DFT-r2SCAN gives RuB [P-6m2] ((10-10) in-plane biaxial strain of +1%) a cell parameter along the c axis of 2.873 Å, a ρ_calc of 9.116 g cm⁻³, a mean NN distance of 2.184 Å, a shortest Ru–neighbor distance in the first coordination shell of 2.184 Å, a longest Ru–X distance (X = first-shell neighbor) of 2.193 Å and a strain perpendicular to the (10-10) plane of -0.625 %. Measurements on unstrained RuB (WC type, P-6m2) find a = 2.852, c = 2.855 Å.

DFT-HSE06 gives ordered Na0.5Li0.5ScTe2 [I-4] a ρ_calc of 3.598 g cm⁻³, a mean NN distance of 2.832 Å, a length of lattice vector a of 6.802 Å, a cell parameter along the c axis of 12.57 Å and a mean distance d_avg of the 4 nearest atoms from the Sc site of 2.788 Å.

PET-OMAD-S (machine-learned potential) gives CdIn2SnAs4 [I-42m] a cell volume per atom of 28.2 Å3/atom.

DFT (LDA) predicts that RhZrLiSi [F-43m] has a G_VRH of 79.00 GPa, a Hill-averaged Young's modulus of 204.4 GPa, a c11 of 234.0 GPa, a c12 of 130.8 GPa and a c44 of 105.1 GPa.

PET-MAD-S 1.6 (machine-learned potential) predicts that TaZrB4 [Immm] has a bulk modulus B0 of 214 GPa.

DFT-HSE06 gives Pb4SnSeTe4 [C2/m] a computed E_gap of 0.78 eV.

GFN1-xTB (tight binding) gives SnSi5 [I-4m2] a G_VRH of 36.87 GPa, a Hill-averaged Young's modulus of 96.04 GPa, a c11 of 138.9 GPa, a c12 of 39.85 GPa, a c13 of 62.94 GPa and a c33 of 120.2 GPa.

DFT (LDA) predicts that ordered In0.5Al0.5BN2 [Pm] has an effective mass of electrons of 0.41 m_0.